Computed values

compound & symmetry & case & method & near-Fermi-level density of states (DOS, window half-width ≈ 0.4 eV) [states/eV per atom] \\
\hline
In$_2$Al$_4$N$_3$P$_3$ & P1, triclinic & Cd dopant on an In site (Cd$_{\mathrm{In}}$) (site 1 of 2), site fraction 1/4 & PBEsol & 0.161 \\
Ba$_2$Pd$_3$AgSb$_4$ & P$\bar{4}$m2, tetragonal & neutral vacant Pd site (Va$_{\mathrm{Pd}}$) (4-fold site), 30-atom supercell & PBEsol & 0.443 \\